Simulation summary

reduced-density amorphous InGaZnO4 (ρ = 4.75 g cm⁻³), O atom (of those within 4 Å) whose 1s level changes most at an O vacancy holding one H (charge -1; with two electrons trapped on metals); HSE06 on r2SCAN geometries (remark: such values missed their lab check; a learned potential made the glass; most sites may ionize in a larger cell; some sites aren't minima in HSE06; some sites include a lasting rearrangement of the glass; most sites are probably less stable than at charge +1); size of the quadrupole coupling C_Q of ¹⁷O (mean over 26 sites): 4.34 MHz; size of the quadrupole coupling C_Q of ¹⁷O (lowest of 26 sites): 1.64 MHz; size of the quadrupole coupling C_Q of ¹⁷O (highest of 26 sites): 6.87 MHz; scatter (1σ) of the size of the quadrupole coupling C_Q of ¹⁷O (over 26 sites): 1.44 MHz; size of the quadrupole coupling C_Q of ¹⁷O (mean over the 3 sites where it's bonded to 2 In and 1 Ga): 5.16 MHz
MgO (Fm-3m), Pd on Mg's site, net spin 1 μB at charge -1 and 0 μB at charge -2; DD-r2SCAN (remark: such values missed their lab check); relaxation energy (charge -1, from the geometry of charge -2): 1.54 eV; Huang Rhys factor (charge -1, from the geometry of charge -2): 38; effective phonon energy (charge -1, along the -1/-2 configuration coordinate): 33 meV; relaxation energy (charge -2, from the geometry of charge -1): 1.44 eV; Huang Rhys factor (charge -2, from the geometry of charge -1): 37; effective phonon energy (charge -2, along the -1/-2 configuration coordinate): 32 meV